1. Li2GeTeO6 in R3: r²SCAN electron effective mass 0.56 m₀
2. AgTl3S2 in C2/m: r2SCAN+rVV10 electron effective mass 0.46 m₀
3. MnCrVO4 in Imma: r2SCAN+U electron effective mass 6.20 m₀
4. layered hexagonal MoMgN2: r²SCAN electron effective mass 0.64 m₀
5. SrP3 in C2/m: r²SCAN electron effective mass 0.42 m₀
6. ZrLu2O5 in Cmcm: r²SCAN electron effective mass 0.51 m₀
7. SnCa2O4 in Pbam: r²SCAN electron effective mass 0.40 m₀
8. Mg6Pb2Ge in Immm: r²SCAN electron effective mass 0.30 m₀